DFT-HSE06 run on aluminium nitride, complex formed by nitrogen-site oxygen and aluminum-site lithium, charge +1, spin 1, about Cs symmetry, nucleus: N with 3 Al at 1.89 to 1.92 Å and 1 Li at 2.17 Å, with the most spin, mean of 2 alike finished: smallest-magnitude principal value of the ¹⁴N hyperfine tensor = -7.36 MHz, ¹⁴N principal hyperfine coupling constant (middle by magnitude) = -7.68 MHz, largest-magnitude principal component of the nitrogen-14 hyperfine interaction = 44.1 MHz, core-polarization contribution to the ¹⁴N isotropic hyperfine coupling constant = -17.0 MHz
DFT-HSE06 run on wurtzite GaN (P63mc), interstitial Ru, charge +1, spin 1/2, about Cs symmetry, nucleus: N with 4 Ga at 1.90 to 2.07 Å and 1 Ru at 2.33 Å, 2.33 Å from the atom with the most spin (remark: this charge is never the stable one) finished: smallest-magnitude principal value of the ¹⁴N hyperfine tensor = 40.3 MHz, ¹⁴N principal hyperfine coupling constant (middle by magnitude) = 40.4 MHz, largest-magnitude principal component of the nitrogen-14 hyperfine interaction = 50.8 MHz, core-polarization contribution to the ¹⁴N isotropic hyperfine coupling constant = -2.77 MHz